Within r2SCAN-D4//ωB97X-D3(BJ), the gas-phase dissociative electron attachment e⁻ + MnMe(CO) → MnMe⁻ + CO (remark: not checked against measurements; a structure keeps a stray imaginary mode) is found to have a 0 K thermochemical limit for the reaction of 0.42 eV.
Within r2SCAN+rVV10//rev-vdW-DF2, AlH2–acac bond cleavage in AlH2(acac)*, leaving AlH2* and acac*, on Mo(110) (acac: acetylacetonate) (remark: this method puts whole depositions too far uphill) is found to have a Δ_rE for separately adsorbed species of 0.17 eV.
Within r2SCAN+rVV10, monoclinic Hf0.5Zr0.5O2, space group P21/c, with Sc on 6.25% and Ta on 6.25% of cation sites (zero stress, one Hf14Zr14Sc2Ta2O64 special quasirandom structure (SQS)) (remark: not checked against measurements) is found to have a smallest of the three pseudocubic lattice parameters of 5.097 angstrom, an intermediate pseudocubic lattice constant of 5.193 angstrom and a length of the longest pseudocubic cell edge of 5.264 angstrom.
Within r2SCAN+rVV10, a shorted capacitor of polar (Pca21) Hf0.5Zr0.5O2 (001) between Ti-ended TiN(111) electrodes (8 cation planes thick, ordered alloy, rock-salt TiN strained to fit the film, abrupt single-domain model, polarization counted from cubic fluorite, with 1/2 O added for each outermost cation at its top interface, polarized toward the top interface, at the interface that the polarization points toward) (remark: not checked against measurements; the film reconstructed here) is found to have an interlayer spacing between the last cation layer of the film and the first electrode layer of 2.71 angstrom, a rumpling of the electrode's first atomic plane of 0.10 angstrom, an areal charge density σ of the nearer electrode half from Bader analysis of 7.97 e/nm², a mean QTAIM charge of the outermost O atoms in the film of -1.39 e and a height of the film's outermost O atom relative to its last cation plane of 1.50 angstrom.
the oxidation of the Si–Si bond in the silicon cluster model Si(SiH3)3–SiH3 by aqueous peracetic acid (oxidation by a one-step mechanism, 1 mol dm⁻³ etchant, 3 explicit water molecules added) was studied in LC-ωPBE-D3(BJ)/SMD//B3LYP-D4 (remark: this method missed its lab check), where its ΔG of the reactant complex vs. separated reactants (25 °C) equals 21.6 kJ mol⁻¹, its Gibbs energy of the transition state relative to the separated reactants (2 Si-O bonds form, Si-Si breaks, O-O breaks and 3 H transfers, 25 °C) equals 126.6 kJ/mol and its G(product complex) − G(separated reactants) at 25 °C equals -438.7 kJ mol⁻¹.
F on O's site in a stack of amorphous Al2O3 between TaN(001) electrodes with 4.8 more O per nm² (site coordinated to 2 Al and 1 Ta, 2.1 Å from the electrode's surface plane at interface 1, 8.0×10¹³ cm⁻²) was studied in GGA-PBEsol (remark: one site in one model; not checked against measurements), where its E_f at the electrode's E_F (F2 and O2 molecule references) equals -0.10 eV.
Within r2SCAN-D4//ωB97X-D3(BJ), the gas-phase ion-pair formation e⁻ + FeCpEt(CO) → FeCpEt⁻ + CO⁺ + e⁻ (remark: not checked against measurements; the double hybrid and the other functionals disagree; a ground state's spin is unsure) is found to have a 0 K thermochemical limit for the reaction of 14.91 eV.
the gas-phase reaction BiF → Bi + F was studied in ωB97M(2)//PBE0-D3(BJ) (remark: not checked against measurements; spin-orbit coupling is treated only roughly), where its enthalpy of bond dissociation at 298 K equals 375.7 kJ mol⁻¹.
hexagonal RuZr5Sb3 (P63/mcm, No. 193) (r2SCAN-optimized geometry) was studied in HSE06 + Boltzmann transport with a constant mean free path (remark: the same calculation in r2SCAN missed its lab check; the mean Hall coefficient's sign depends on the scattering that is assumed), where its weak-field ordinary Hall coefficient at 295 K with the magnetic field along the a axis equals 3.34 ×10⁻¹⁰ m³/C, its low-field ordinary Hall coefficient R_H at 295 K for B ∥ c equals -1.45 ×10⁻¹⁰ m³/C and its directionally averaged low-field Hall coefficient R_0 at T = 295 K equals 1.74 ×10⁻¹⁰ m³/C.
Within HSE, a pair made of an O interstitial defect and a Ge atom occupying a Si lattice site (O_i–Ge_Si) in beta-silicon nitride (charge -1, spin 1/2, about C1 symmetry, nucleus: Si with 4 N at 1.72 to 1.75 Å, 2.98 Å from the atom with the most spin) (remark: this charge is never the stable one) is found to have a local spin population from Voronoi analysis of 0.000 electrons.
the gas-phase protolysis WF6 + CH3OH → W(CH3O)F5 + HF was studied in PBE0-D3(BJ)//ωB97X-D3(BJ) (remark: the same calculation in ωB97M-V missed its lab check on activation energies), where its activation enthalpy at 298 K relative to the separated reactants on the singlet surface equals 52.5 kJ mol⁻¹.
Within PBE0-D3(BJ), gaseous VPhCl3 is found to have a total dipole moment of 3.31 D, an energy of the highest-lying occupied molecular orbital of -7.56 eV, a calculated HOMO-LUMO energy gap of 3.49 eV, an E_ZPVE of 248.0 kJ mol⁻¹, a standard molar entropy at 298 K of 461 J/(mol K) and a harmonic wavenumber of the strongest infrared band of 512 cm⁻¹.
Within ωB97M-V/SMD//B3LYP-D4, H3O⁺-mediated hydrolysis of the Si–C bond of the SiC or SiCO model cluster Si(OH)3-CH2SiH3 in water (2 extra explicit H2O, [etchant] = 1 M, dissociative mechanism) (remark: this method missed its lab check; probably too high, as the hydronium must stay beside the bond) is found to have a Gibbs energy of activation at 25 °C taken as the largest increase from the reactants or any preceding minimum of 150.6 kJ mol⁻¹, a log10 of the per-bond transition state theory rate in s⁻¹ at 25 °C in 1 M etchant of -13.6 and a log k_2 (Eyring, per bond, k_2 in M⁻¹ s⁻¹, 25 °C, infinite dilution) of -13.6.
Within r2SCAN + harmonic transition-state theory, non-defect Ga-O bond near the interface of a-InGaZnO4 covered by a-Al2O3 (2.3 Å into the amorphous InGaZnO4 from interface 1, total charge 0, reaction: among the atoms of Ga-O + HF, a step that breaks Ga-O and O-H and forms O-H) (remark: one path at one site in one model; a more direct path may be much lower; only H's modes are counted; no tunnelling; not checked against measurements) is found to have a H/D KIE for the forward step at 125 °C of 1.8, a H/D KIE for the forward step at 400 °C of 1.6, a deuterium kinetic isotope effect (k_H/k_D) for the backward reaction at 125 °C of 1.9 and a deuterium kinetic isotope effect (k_H/k_D) for the backward reaction at 400 °C of 1.7.
An O atom (bonded to 1 In and 3 Zn at 2.00 to 2.17 Å) in amorphous indium zinc oxide with an atomic In:Zn ratio of 1:3 (undefected host, quenched structure no. 2) was studied in HSE06 on r2SCAN geometries (remark: such values missed their lab check; a learned potential made the glass), where its ¹⁷O quadrupolar coupling constant C_Q equals 3.04 MHz.
Within PBEsol on HSE06 geometries, a pair made of a Si vacancy and a P atom occupying a Ge lattice site (V_Si–P_Ge) in zinc blende Si0.5Ge0.5 (F-43m, No. 216) (an ordered alloy, charge 0, spin 1/2, about Cs symmetry, nucleus: Si with 4 Ge at 2.40 to 2.41 Å, 6.1 Å from the atom with the most spin, mean of 2 alike) is found to have a local spin population from Voronoi analysis of 0.019 electrons.